When Ag on Ga's site in wurtzite GaN (P63mc) (charge +1, spin 3/2, about C3v symmetry) is calculated with r2SCAN on HSE06 geometries, the total spin population on the Ag atoms is 0.55 electrons, the total spin population on the Ga atoms is -0.02 electrons and the total spin population on the N atoms is 2.47 electrons.